Calculated properties

We ran r2SCAN+rVV10 on AsCaNa2 in F-43m and found that its E_form is -0.47 eV atom⁻¹.
We ran r2SCAN+rVV10 on I6TiZr2 in R-3m and found that its E_form is -0.97 eV atom⁻¹.
We ran r2SCAN+rVV10 on Br2CdCs2I2 in Ama2 and found that its net magnetic moment μ is 0.00 Bohr magnetons per atom.
We ran r2SCAN+rVV10 on F3O3RbTl2W in R3 and found that its shear modulus μ is 10 GPa and its Young's modulus is 28 GPa.
We ran r2SCAN on CsBaLaWO6 in R3 and found that its net magnetic moment μ is 0.00 Bohr magnetons per atom.
We ran r2SCAN on AlIr2Mn2 in P4/mmm and found that its V/N is 13.8 Å3/atom.
When Au3BiLiPb3 in P6_3mc is calculated with r2SCAN, the calculated band gap is 0.00 eV.
When LiTiVO4 in Imma is calculated with r2SCAN+U, the calculated band gap is 0.96 eV.